First-principles data

Q: What does hybrid DFT (HSE06) give for Sb on Al's site in rhombohedral LaAlO3 (space group R-3c) (net spin 1 μB at charge +1 and 0 μB at charge 0) (remark: one charge is never the lowest (negative U); such barriers missed their lab check, and real ones can be far lower)?
A: The electron capture barrier Eb (classical, CCD, initial charge state q = +1) is 0.01 eV, the Marcus activation energy for electron capture by the defect in charge state +1 is 0.00 eV, the Eb,p (classical, CC diagram, q = 0 before capture) is 1.41 eV and the hole capture barrier from Marcus theory (initial charge state 0) is 0.71 eV.

Q: What does DFT (r2SCAN) give for S on the O site paired with F on the O site in alpha-quartz silica (total magnetic moment 1 μB for q = 0 and 0 μB for q = -1, metastable configuration at q = -1) (remark: one charge is never the lowest (negative U); one vibration describes it poorly; such barriers missed their lab check, and real ones can be far lower)?
A: The electron capture barrier Eb (classical, CCD, initial charge state q = 0) is 0.00 eV, the Marcus activation energy for electron capture by the defect in charge state 0 is 0.02 eV and the hole capture barrier from Marcus theory (initial charge state -1) is 0.86 eV.